Calculated properties

At the DFT-PBE level, tetragonal germanium(II) fluoride (GeF₂) in P4₁2₁2, tetragonal shows a calculated E_gap of 4.03 eV.

According to PBE+D3(BJ), a sheet of InS in P63/mmc (4 layers) has a calculated E_gap of 1.11 eV. When bulk InS (β, orthorhombic, Pnnm) is measured, the band gap is 2.07 eV (indirect).

According to AM05, MgCd2O3 in P3m1 has a calculated E_gap of 0.32 eV.

According to DFT-PBE, a (110) slab of cubic aluminium nitride (AlN) in F4̄3m, cubic (6.2 Å film) has a calculated E_gap of 2.45 eV. Experiment gives bulk AlN (zincblende, F-43m) a band gap of 5.34 eV.